monoclinic V6SiC3 (space group P2_1/m) / DFT-r2SCAN / EFG tensor eigenvalue Vzz for Si 3.24 ×10²¹ V/m² / quadrupole asymmetry parameter for silicon 0.54
tetragonal K2Rb2OI2 (space group I4/mmm) / r2SCAN+rVV10 / EFG tensor eigenvalue Vzz for I -0.99 ×10²¹ V/m² / quadrupole asymmetry parameter for iodine 0.00 / magnitude of the I quadrupole coupling constant 16.4 MHz / highest ν_NQR(I) 4.92 MHz